Within GGA-PBE, MgZn₂O₃ (P3m1) (P3m1 ordered phase, 17% dissimilar pairs) (remark: doubtful: it includes the strain energy of another functional's geometry) is found to have a formation energy of -1.81 eV/atom.
Within r²SCAN, VSi (Cmmm) is found to have a formation energy of -0.33 eV/atom.
Within PBE+D3(BJ), ScSb₃Se₃Te₃ (R3m) is found to have a formation energy of -0.53 eV/atom.
Within r²SCAN, Sr2MgTeO6 (C2/m) (remark: doubtful: it includes the strain energy of another functional's geometry) is found to have a formation energy of -2.61 eV/atom.
TiCoSi (Pnma) was studied in PET-OMat-S (machine-learned potential), where its formation energy equals -0.82 eV/atom.
Within LDA, WRu₃ (Pmmm) is found to have a formation energy of 0.07 eV/atom.
GeZrTi₂O₈ (I-4m2) was studied in SevenNet-0 (machine-learned potential), where its formation energy equals -2.52 eV/atom.
Ag₂AuSn (P3m1) was studied in PET-OMat-S (machine-learned potential), where its formation energy equals 0.03 eV/atom.
ordered LiCaAs₀.₅Sb₀.₅ (P4mm) was studied in GGA-PBE, where its formation energy equals -0.71 eV/atom.
Within PBE+D3(BJ), MgO (magnesia) is found to have a formation energy of -2.87 eV/atom. As measured, it has a formation enthalpy of -601.6 kJ/mol (298 K, microcrystal).
A 2D form of Zn₃Pb₂SiCl₁₈ was studied in r²SCAN, where its formation energy equals -1.07 eV/atom.
Fe₂PtNi₉ (P4/mmm) was studied in RPBE (remark: doubtful: it includes the strain energy of another functional's geometry), where its formation energy equals -0.05 eV/atom.
InGaSe₃ (P6₃/mmc) was studied in GGA-PBE (remark: doubtful: it includes the strain energy of another functional's geometry), where its formation energy equals -0.37 eV/atom.
FeCoB (Fmmm) was studied in GGA-PBE, where its formation energy equals -0.27 eV/atom.
RbTlSnF₆ (P3m1) was studied in AM05, where its formation energy equals -2.47 eV/atom.
CrVO₄ (chromium orthovanadate) (Imma) was studied in rSCAN (remark: doubtful: it includes the strain energy of another functional's geometry), where its formation energy equals -2.43 eV/atom.